Calculated properties

When a bilayer of GaSe-type In2SeTe (Se-In-In-Te from the bottom) on GaSe-type In2SeTe (Te-In-In-Se from the bottom) midway between AbbA BaaB and AbbA CbbC stacking (site order: bottom to top, uppercase = anion) is calculated with r2SCAN+rVV10 (remark: not checked against measurements), the energy relative to AbbA BaaB stacking is 22.73 meV per unit cell and the van der Waals gap (distance between facing atomic planes) is 3.207 Å.
When the band of the skeletal bend at Si bonded to two C, N and O (mixed with the skeletal bend at Hf bonded to N and six O; the lower in wavenumber of 2 such; one mode per cell) at the reacting site after the step SiMe2(NMe2)2 → SiMe2(NMe2)* + NMe2* on clean ($\bar{1}$11) facet of m-HfO$_2$ (cell area 1.3 nm²) is calculated with r2SCAN+rVV10 (remark: such values missed their lab check in r2SCAN+rVV10; the product may have lower forms; less sure, as it couples to atoms that were held), the harmonic vibrational frequency is 372 cm-1 and the ν̃_harm with H replaced by ²H is 346 cm-1.
When an N-atom adlayer on Al$_3$Ta(110) (Al-terminated) (N at a coverage of 4.3 × 10¹⁸ atoms m⁻²) is calculated with r2SCAN+rVV10 on rescaled rev-vdW-DF2 geometries (remark: the same calculation in rev-vdW-DF2 missed its lab check on pure metals), the average binding energy per N with μ_N = E(NH$_3$, g) − (3/2) E(H$_2$, g), negative if exothermic is 0.19 eV.
We ran r²SCAN on GaSb (F-43m) with 6.25% of the Sb atoms replaced by Si (1.1×10²¹ cm⁻³) (periodic neutral dopants, pristine r2SCAN+rVV10 cell) (remark: not checked against measurements) and found that its SOC-induced change in E$_{VBM}$ − E$_F$ (undoped host, rigid-band approximation, same hole concentration) is 0.197 eV.
When Ir migration by the vacancy mechanism in ZrSi2 (Cmcm) (on Zr's site, paired with a vacancy of Zr, axes c < a < b) is calculated with optB86b-vdW on r2SCAN geometries (remark: the same calculation in r2SCAN missed its lab check; an upper bound), the activation energy of diffusion at a fixed vacancy concentration is 3.55 eV.
We ran rev-vdW-DF2 on the reaction N2H4* → 2 NH2* on Ru(10-15) precovered with 1.2 dmbd per nm² (1.69 nm² cell, dmbd: 2,3-dimethylbutadiene) and found that its N–N distance at the transition state (breaking bond) is 1.84 Å, its imaginary frequency of the transition state (magnitude, rigid slab) is 488 cm-1, its net Bader charge on the adsorbate in the activated complex is -0.09 e and its ZPE(TS) − ZPE(reactant state) is -0.11 eV.
We ran r2SCAN+rVV10 on ZrO$_2$ (polar orthorhombic Pca2₁) doped with Be on 3.12% of the cation sublattice and charge-balanced by vacancies on 1.56% of O sites ((111)-oriented film at 0% epitaxial strain, biaxial, one Zr$_{31}$BeO$_{63}$ special quasirandom structure, uniform switching through the Pbcm phase, oxygen ions passing through the cation planes) (remark: not checked against measurements) and found that its polarisation switching barrier is 142.2 meV per formula unit, its energy of the switched state relative to the initial state, with the dopant sites unchanged is 13.3 meV per formula unit, its switched charge density along c divided by two (P$_s$) is 70.2 μC/cm² and its out-of-plane spontaneous polarisation is 41.1 μC/cm².
We ran HSE06 on r2SCAN geometries on a Ga atom (bonded to 4 O; 3.18 Å from the defect) at an O vacancy (charge +2; the missing O was bonded to 3 Zn; nearest metals Zn at 2.1 Å, Zn at 2.7 Å, Zn at 2.7 Å, Ga at 3.2 Å and Zn at 3.3 Å) in amorphous Ga-Zn-O with Ga:Zn = 1:2 (remark: such values missed their lab check; a learned potential made the glass; includes a lasting rearrangement of the glass) and found that its C_Q(⁷¹Ga) is -14.3 MHz.
When a defect pair of a F-on-O substitution and a Ga-on-Mg substitution in rock salt magnesium oxide (lowest-energy configuration for each charge state) is calculated with DD-r2SCAN (remark: not checked against measurements), the relaxation volume ΔV$_{rel}$ of the 0 charge state is 11.7 Å3, the strain derivative of the formation energy in charge state 0 under tensile biaxial strain in the (001) plane is -184 meV/% and the slope of defect formation energy vs. axial tensile strain, uniaxial stress in the [110] direction, q = 0 is -86 meV/%.
We ran optB88-vdW//rev-vdW-DF2 on the reaction CH3C* → CH3* + C* on Si/Ti-terminated Ti5Si3(0001) (remark: not checked against measurements; the program warned about an electronic state; an adsorbed atom has sunk below the surface) and found that its surface reaction energy ΔE, each adsorbate in its own cell is -2.82 eV.
When the reaction of TaH(CH$_3$O)$_4$ with H$_2$ to form TaH$_2$(CH$_3$O)$_3$ and CH$_3$OH in the gas phase is calculated with ωB97M-V//ωB97X-D3(BJ) (remark: this method missed its lab check on activation energies; the saddle lies below the separated products), the Δ‡H at 298 K (singlet PES, referenced to separated reactants) is 120.7 kJ/mol.
We ran r²SCAN on an interstitial Ru solute atom in hydrogenated amorphous silicon carbonitride SiCN:H (21% H) (averaged over the lowest-energy site in each cell) (remark: not checked against measurements; the glass is a bond-switching model; the guest binds to a flaw of the glass in some cells; charge or spin leaves the guest in some cells; an electronic state is unsure) and found that its acceptor level (0/-1) above E$_v$ is 1.65 eV.
We ran GGA-PBEsol on B at the Cu/TaN coincidence phase boundary, (111) plane of Cu against the N-terminated (0001) plane of WC-type TaN (0.66 nm² of interface per solute atom, surface cell ratio 4:3, relative rotation 30°, residual TaN strain -0.6% / -0.6%) (remark: the same calculation in r2SCAN missed its lab check; an idealized interface, with no sites tried inside the TaN; the fracture surfaces are metastable) and found that its solute-induced change in the work of separation per solute atom in the Rice-Wang model, solute on the TaN side after fracture (negative = embrittling) is -1.43 eV.
When the reaction SiH3CH3* → CH3* + SiH3* on Si-terminated CoSi2(111) precovered with 0.7 iPr-dad per nm² (1.49 nm² cell, iPr-dad: 1,4-diisopropyl-1,4-diazabutadiene) is calculated with harmonic transition-state theory on RPBE//rev-vdW-DF2 (remark: the reactant is unbound in this method, so this means little), the 200 °C forward rate constant, log10(k/s⁻¹) is -11.6, the 300 °C forward rate constant, log10(k/s⁻¹) is -7.6 and the 400 °C forward rate constant, log10(k/s⁻¹) is -4.7.
We ran HSE06 on r2SCAN geometries on a Ga atom (bonded to 4 O; 3.41 Å from the defect) at interstitial H (charge +1; as a hydroxyl; nearest metals Zn at 2.6 Å, In at 2.6 Å, In at 2.7 Å, Zn at 2.9 Å and Ga at 3.2 Å) in amorphous InGaZnO4 (cooled at 270 K/ps) (remark: such values missed their lab check; a learned potential made the glass; includes a lasting rearrangement of the glass) and found that its C_Q(⁷¹Ga) is 12.4 MHz.
We ran DD-PBE0 on HSE06 geometries on a defect pair of a Zn-on-Ga substitution and a Zn-on-Ga substitution in wurtzite gallium nitride (P6$_3$mc) (charge 0, spin 1, about Cs symmetry, nucleus: N with 2 Ga at 1.93 Å and 2 Zn at 2.06 Å, with the most spin) (remark: probably depends on the cell's size) and found that its isotropic ¹⁴N hfcc is 8.59 MHz, its ¹⁴N anisotropic hyperfine constant b (A∥ = a + 2b) is 10.7 MHz, its ¹⁴N quadrupole coupling constant e²qQ/h is 2.98 MHz and its site spin magnetisation (Voronoi-cell integration) is 0.550 electrons.